DFT results

Formula  Method  Remark  Dissociation energy at 0 K [eV]
dissociation of Mo(CO)2(N2)⁺ into Mo(CO)2 and N2⁺ in the gas phase  ωB97M-V//ωB97X-D3(BJ)  not checked against measurements; unsure, as CCSD(T) disagrees; a ground state's spin is unsure  10.00